Crystal  Case  Theory  Remark  Result
otherwise clean InN(10-10) surface  reaction H2(g) + Cl* → H* + HCl(g) (exchange with a surface group; the molecule's H atom bonds to the surface group's Cl atom, and the rest of the molecule stays on the surface) at a surface In atom, N-H at a neighbouring site, 1.61 nm² periodic surface cell  r²SCAN+rVV10  the saddle may be that of another motion  Bader charge of reacting In (TS) 1.47 e; Bader charge of reacting Cl (TS) -0.40 e
bare bixbyite-type In2O3(111)  ligand transfer O* + MoF6 → O-MoF5* + F*, which hands F to a top In atom (originally bonded to 5 O), simulation cell with a 1.78 nm² cross-section parallel to the surface  r²SCAN+rVV10  -  q_Bader(In, reacting atom) at the TS 1.98 e; q_Bader(O, reacting atom) at the TS -1.06 e; q_Bader(Mo, reacting atom) at the TS 3.11 e; q_Bader(F, reacting atom) at the TS -0.76 e